Simulation summary

r2SCAN meta-GGA predicts that the nearest metal to an H on metal at an O vacancy holding two H (charge 0) in amorphous In-Ga-Zn oxide (In:Ga:Zn = 10:1:1) (remark: such values missed their lab check, which had only other elements; a learned potential made the glass; some sites include a lasting rearrangement of the glass) has a size of the quadrupole coupling C_Q of ¹¹⁵In (mean over 10 sites where that is In) of 212 MHz, a size of the quadrupole coupling C_Q of ¹¹⁵In (lowest of 10 sites where that is In) of 77 MHz, a size of the quadrupole coupling C_Q of ¹¹⁵In (highest of 10 sites where that is In) of 395 MHz, a scatter (1σ) of the size of the quadrupole coupling C_Q of ¹¹⁵In (over 10 sites where that is In) of 97 MHz, a size of the quadrupole coupling C_Q of ¹¹⁵In (mean over the 3 sites where it's bonded to 4 O and 1 H) of 282 MHz and a size of the quadrupole coupling C_Q of ¹¹⁵In (mean over the 5 sites where it's bonded to 5 O and 1 H) of 183 MHz.
LAK on r²SCAN geometries gives the nearest metal to an H on metal at an O vacancy holding one H (charge +1) in amorphous In-Ga oxide (In:Ga = 3:1) (remark: such values missed their lab check, which had only other elements; a learned potential made the glass; some sites include a lasting rearrangement of the glass) a size of the quadrupole coupling C_Q of ¹¹⁵In (mean over 14 sites where that is In) of 205 MHz, a size of the quadrupole coupling C_Q of ¹¹⁵In (lowest of 14 sites where that is In) of 86 MHz, a size of the quadrupole coupling C_Q of ¹¹⁵In (highest of 14 sites where that is In) of 508 MHz, a scatter (1σ) of the size of the quadrupole coupling C_Q of ¹¹⁵In (over 14 sites where that is In) of 109 MHz, a size of the quadrupole coupling C_Q of ¹¹⁵In (mean over the 3 sites where it's bonded to 4 O and 1 H) of 220 MHz and a size of the quadrupole coupling C_Q of ¹¹⁵In (mean over the 10 sites where it's bonded to 5 O and 1 H) of 209 MHz.